DFT results

| compound | case | method | remark | ⁷¹Ga quadrupolar coupling constant C_Q [MHz] |
|---|---|---|---|---|
| InGaZnO4 in a low-density amorphous state at 5.53 g/cm³ | Ga atom (bonded to 4 O at 1.83 to 1.87 Å), non-defective cell, melt-quench realization 8 | HSE06 on r2SCAN geometries | such values missed their lab check; a learned potential made the glass | -15.1 |